Computed values

NbRh2 (Cmmm), He_i center / r2SCAN (remark: in a cell of 24 atoms) / He binding energy (one added atom): -4.06 eV / excess volume of the cell with one added He atom over the pristine cell: 8.2 Å³
Sn2Th (Cmcm), (131) slab / r2SCAN / γ_surf: 0.98 J/m2
Ga2In6O8Pt (Fm-3m) / r2SCAN / bulk modulus B: 144 GPa
Ir2PrSb2 (P4/nmm) / r2SCAN (remark: 4f levels left out) / calculated band gap: 0.00 eV